Simulation summary

trigonal TiWSSe2Te (space group P3m1, #156)
functional: HSE06
remark: doubtful: it includes the strain energy of another functional's geometry
enthalpy of formation: -0.77 eV/atom

orthorhombic Ga2CaSe2Te2 (space group Cccm, #66), under biaxial strain of +3.6% in the (001) plane
functional: HSE06
calculated band gap Eg: 1.76 eV

rhombohedral TlKI2 (space group R-3m, #166), 8 GPa
functional: r²SCAN
me*: 0.72 m_0

Pd2InSn (space group Pmmm)
functional: r²SCAN
average volume per atom: 18.5 Å^3/atom

CoAl2 (space group I4/mmm)
functional: r²SCAN
calculated band gap Eg: 0.00 eV

orthorhombic AgCuSc2Te4 (space group Ima2, #46)
functional: PET-MAD-S 1.6 (machine-learned potential)
remark: without LO-TO splitting
highest Γ-point phonon frequency: 225 cm⁻¹

tetragonal Pd2TiHfGe4 (space group P4mm, #99), fixed HfTiNi2Ge4 cell
functional: MACE-MPA-0 (machine-learned potential)
shear modulus (VRH average): 73.40 GPa
Young's modulus E in the Hill approximation: 194.9 GPa
elastic stiffness c11: 255.1 GPa
elastic stiffness c12: 184.2 GPa
elastic stiffness c13: 143.0 GPa
elastic stiffness c33: 249.0 GPa

tetragonal NiPt6Fe (space group P4/mmm, #123), under biaxial strain of +1% in the (001) plane
functional: EAM (force field)
average volume per atom: 14.0 Å^3/atom

tetragonal Nb2LaKO6 (space group I-42m, #121)
functional: PBEsol
enthalpy of formation: -2.86 eV/atom

WMoCo3Al3 (space group Pmm2)
functional: HSE06
calculated band gap Eg: 0.00 eV

orthorhombic niobium dioxide (space group Pbca, #61)
functional: HSE06
calculated band gap Eg: 0.00 eV
experimental value: NbO2 (I41/a): band gap 0.88 eV

tetragonal HgBaKSb (space group P42/mmc, #131)
functional: r²SCAN
energy at which optical absorption first reaches 10 per micrometre: 1.245 eV
R(589 nm): 49.87 %
optical constant n at 589 nm: 3.533
optical constant n at 193 nm: 1.343
optical constant k at λ = 193 nm: 1.462

cubic yttrium bismuthide (space group Pm-3m, #221)
functional: LDA
remark: doubtful
mean Fermi velocity ⟨vF⟩: 3.420 10⁵ m/s

SrMgZnF6 (space group P312), +1% biaxial strain in the (0001) plane
functional: HSE06+BSE
binding energy of the lowest zero-momentum exciton: 2.153 eV
optical gap (lowest bright exciton): 6.485 eV
n_BSE(589 nm): 1.483

hexagonal Fe4BaO7 (space group P63/m, #176), ε_[1-100] = +2.25%, uniaxial
functional: HSE06
remark: not the ground state
largest local magnetic moment (spin contribution): 4.205 μ_B
strain energy per atom: 2.959 meV per atom
axial stress under uniaxial loading (tensile positive): 3.092 GPa

tetragonal CdYAsO (space group P4/nmm, #129)
functional: MACE-MPA-0 (machine-learned potential)
lowest zone-center optical phonon frequency (negative if imaginary): 23.30 cm⁻¹

Co3CuSe4S4 (space group C2/m)
functional: rVV10
density of states N(E) averaged over approximately EF ± 0.4 eV: 0.646 states/eV per atom

NaAlTe2 (space group P-3m1)
functional: PBEsol+D3(BJ)
elastic stiffness c13: 20.61 GPa
elastic stiffness c33: 66.16 GPa
elastic stiffness c44: 23.76 GPa
ν_VRH: 0.246
speed of sound (longitudinal, polycrystalline): 3.975 km s⁻¹
polycrystalline shear wave velocity: 2.306 km s⁻¹

orthorhombic AlHf2 (space group Cmcm, #63)
functional: HSE06
enthalpy of formation: -0.25 eV/atom

orthorhombic Zn2Rh3Lu3Mg (space group Amm2, #38)
functional: SCAN+rVV10
density of states N(E) averaged over approximately EF ± 0.2 eV: 0.469 states/eV per atom

hexagonal HfZr4SiN2 (space group P-6m2, #187), under biaxial strain of +1.2% in the (0001) plane
functional: r²SCAN
lattice strain Δd/d0 of the (0001) planes: -0.805 %

trigonal Pt2VTi3Si3 (space group P3m1, #156)
functional: r²SCAN
remark: doubtful: the average over energy may be far from the value at the Fermi level itself, and can even change the other way
density of states N(E) averaged over approximately EF ± 0.2 eV: 0.644 states/eV per atom

trigonal Sn9Si7 (space group P3m1, #156)
functional: MS2
density of states N(E) averaged over approximately EF ± 0.4 eV: 0.151 states/eV per atom

tetragonal Au5Ba2Sb2As (space group P-4m2, #115)
functional: HSE06
remark: doubtful
density of states N(E) averaged over approximately EF ± 0.2 eV: 0.262 states/eV per atom